r²SCAN+rVV10 predicts that a free-standing (100) slab of polar orthorhombic (Pca21) Hf₀.₅Zr₀.₅O₂ with 6 cation layers ([001] polar axis, layer-by-layer Hf/Zr ordering, biaxial strain ε = +3%, adsorbate-free) (remark: not checked against measurements; it may have no barrier to the lower form; only metastable) has a polar displacement in the film's middle as a share of the bulk's (along the bulk's direction) of 74 % and a polar displacement of the cations relative to the anions in the film's middle (in-plane magnitude) of 0.204 Å.